Computed values

Calculations on polar o-Hf0.5Zr0.5O2 with 6.25% of the cations replaced by Ge ((111) film, in-plane biaxial strain +1%, a single quasi-random Hf15Zr15Ge2O64 configuration) with r2SCAN+rVV10 yield a ρ of 8.016 g cm⁻³ and an effective IR-active phonon frequency of 287 cm-1.